Simulation summary

1. freestanding (100)-oriented tetragonal Hf0.5Zr0.5O2 (P42/nmc) thin film with a thickness of 8 cation layers, Miller indices referred to a 3.6 × 3.6 × 5.2 Å cell, alternating Hf and Zr planes, 3 O replaced by NH per 37 Å² cell on each surface: r2SCAN+rVV10 (remark: not checked against measurements; the bare film is only metastable; it may have no barrier to the lower form; sensitive to the arrangement of H; only metastable) IP − IP_bare (each from the bulk valence band edge and averaged over both faces) -1.74 eV
2. freestanding (001)-oriented tetragonal ZrO2 (P42/nmc) thin film with a thickness of 6 cation layers, Miller indices referred to a 3.6 × 3.6 × 5.2 Å cell, 4 H2O adsorbed per 26 Å² surface cell on each side: r2SCAN+rVV10 (remark: not checked against measurements; the bare film is only metastable; it may have no barrier to the lower form; some molecules are loosely bound and turn easily; sensitive to the arrangement of H; only metastable) IP − IP_bare (each from the bulk valence band edge and averaged over both faces) -0.59 eV
3. unsupported (110) nanosheet of 10 cation layers taken from cubic rock-salt GaN (Fm-3m), double-sided adsorption, 5 H2O per side per (2×2) cell of 50 Å²: one-shot HSE06 on r2SCAN+rVV10 orbitals and geometries (remark: not checked against measurements; the bare film is only metastable; sensitive to the arrangement of H) IP − IP_bare (each from the bulk valence band edge and averaged over both faces) -1.79 eV
4. a free-standing (100) film of 6 cation layers cut from antipolar orthorhombic (Pbca) HfO2, indexed on a 10.0 × 5.2 × 5.0 Å cell, with 1 HCl taken up on each face per 26 Å² cell: r2SCAN+rVV10 (remark: not checked against measurements; the bare film is only metastable; sensitive to the arrangement of H) IP − IP_bare (each from the bulk valence band edge and averaged over both faces) 0.67 eV
5. unsupported (100)-oriented slab of 6 cation layers from the P42/mnm body-centred tetragonal polymorph of AlN, 2×1 slab supercell, top and bottom each binding 2 HF per 33 Å² cell, (hkl) in the 5.3 × 5.3 × 3.1 Å setting: one-shot HSE06 on r2SCAN+rVV10 orbitals and geometries (remark: not checked against measurements; sensitive to the arrangement of H) IP − IP_bare (each from the bulk valence band edge and averaged over both faces) 2.31 eV